DFT results

When NaTeAsO5 (P-1) is calculated with HSE06, the median of the energy distribution of optical transitions is 9.899 eV.
When Li3FrS2 (P-3m1, trigonal) is calculated with HSE06+BSE, the median of the energy distribution of optical transitions is 4.692 eV.
We ran AM05 on Rh2P2SeS (P2_1, monoclinic) and found that its median of the energy distribution of optical transitions is 3.200 eV.
When Mg4N2HF (Imma) is calculated with SCAN+rVV10, the median of the energy distribution of optical transitions is 7.229 eV.
When Al6RuFe (Pmn2_1, orthorhombic) is calculated with r2SCAN, the median of the energy distribution of optical transitions is 2.893 eV and the mixing enthalpy with respect to P42/mnm FeAl3 and P42/mnm RuAl3 is 5.918 meV per atom.
When Na3AgAl2B2S8 (C2) is calculated with DSH, the median of the energy distribution of optical transitions is 8.344 eV.
When VAgLi2S3Se (Cm, monoclinic) is calculated with HSE06, the median of the energy distribution of optical transitions is 5.877 eV.
When Ba2SiGeN4 (I-4, tetragonal) is calculated with r2SCAN50, the median of the energy distribution of optical transitions is 11.30 eV.
When Lu4Te3S4 (C2/m, monoclinic) is calculated with PBEsol, the median of the energy distribution of optical transitions is 3.988 eV.
When Ga3AlMg2Ge2N8 (Cm, monoclinic) is calculated with HSE06, the median of the energy distribution of optical transitions is 8.976 eV.
When PtTiZr2S8 (P2/m, monoclinic) is calculated with HSE06+D3, the median of the energy distribution of optical transitions is 4.416 eV.
We ran r2SCAN on Yb2O2Se (P-3m1) and found that its median of the energy distribution of optical transitions is 7.583 eV.
We ran HSE03 on SnLu2GeO7 (Imma, orthorhombic) and found that its median of the energy distribution of optical transitions is 10.87 eV.
When NiCdF6 (R-3) is calculated with vdW-DF2, the median of the energy distribution of optical transitions is 3.256 eV.
We ran r2SCAN on MgAl2GeN4 (Amm2) and found that its median of the energy distribution of optical transitions is 8.502 eV.
When GaAgMg2Se4 (I-42m, tetragonal) is calculated with TASK, the median of the energy distribution of optical transitions is 7.558 eV.